Calculated properties

intermetallic Mg6Pt2Ag in P-3m1, #164
functional: MS2
remark: doubtful: it includes the strain energy of another functional's geometry
formation energy per atom: -0.4 eV/atom

ζ-Fe2N
functional: SCAN
remark: doubtful: it includes the strain energy of another functional's geometry
formation energy per atom: 0.0 eV/atom
experimental value: formation enthalpy -3.8 kJ/mol (orthorhombic, 298 K)

Ga4P3Sb in I-42m, #121
functional: PET-OMat-S (machine-learned potential)
formation energy per atom: -0.3 eV/atom

intermetallic Hf4InAl in Cmmm, #65
functional: GAM
formation energy per atom: -0.2 eV/atom

lead tin selenide (Pb5Sn2Se7) in Immm, #71, Immm order with 29% unlike pairs
functional: DFT-PBEsol
formation energy per atom: -0.5 eV/atom

intermetallic Ti5Mo4Al in P4/mmm, #123
functional: r2SCAN+rVV10
formation energy per atom: -0.1 eV/atom

Pb7SiC4 in P3m1, #156
functional: SCAN+rVV10
formation energy per atom: 0.8 eV/atom

LuSbO4 in P2/c, #13
functional: PBEsol+D3
remark: doubtful: it includes the strain energy of another functional's geometry
formation energy per atom: -2.5 eV/atom

tin lead oxide (Sn6Pb2O) in P-3m1, #164
functional: DFT-r2SCAN
remark: doubtful: it includes the strain energy of another functional's geometry
formation energy per atom: 0.0 eV/atom

PtPd2Cu9 in I4/mmm, I4/mmm order with 67% unlike pairs
functional: DFT-PBEsol
formation energy per atom: -0.1 eV/atom

Cd6ZnS3Te4 in R3m, #160
functional: PET-MAD-S 1.6 (machine-learned potential)
formation energy per atom: -0.6 eV/atom

perovskite CsCdF3
functional: PET-MAD-S 1.6+D3(BJ) (machine-learned potential)
formation energy per atom: -2.8 eV/atom

cerium gallium aluminum silicide (Ce2GaAl4Si) in Amm2, #38
functional: DFT-r2SCAN
formation energy per atom: -0.5 eV/atom

Ta2W2S7Te in P3m1, #156
functional: r2SCAN+D3(BJ)
formation energy per atom: -1.0 eV/atom

barium gold nickel fluoride (BaAuNiF6) in C2, #5
functional: DFT-PBEsol
formation energy per atom: -2.1 eV/atom

manganese chromium silicide (Mn4CrSi3) in I4/mcm, #140
functional: SevenNet-0 (machine-learned potential)
formation energy per atom: -0.4 eV/atom

intermetallic Fe14AlPb in Cmmm, #65
functional: DFT-PBEsol
formation energy per atom: 0.1 eV/atom

Al2Hf2O7 in C2/m
functional: DFT-r2SCAN
formation energy per atom: -3.3 eV/atom

NiCo2 in Fd-3m
functional: DFT-PBEsol
formation energy per atom: 0.2 eV/atom

As2Sb2Se3Te3 in Imm2, #44
functional: OFR2
remark: doubtful: it includes the strain energy of another functional's geometry
formation energy per atom: 0.1 eV/atom

lanthanum aluminum oxide (La6Al2O) in Fm-3m, #225
functional: DFT-PBEsol
formation energy per atom: -0.7 eV/atom

Mg2CdBN3 in P63/mmc, #194
functional: DFT (LDA)
remark: doubtful: it includes the strain energy of another functional's geometry
formation energy per atom: -0.7 eV/atom

cadmium mercury zinc selenide (Cd2HgZnSe4) in Pm, #6
functional: MACE-MPA-0 (machine-learned potential)
formation energy per atom: -0.5 eV/atom

intermetallic MgSc2Sn2 in P4/mbm, #127
functional: DFT-PBEsol
formation energy per atom: -0.6 eV/atom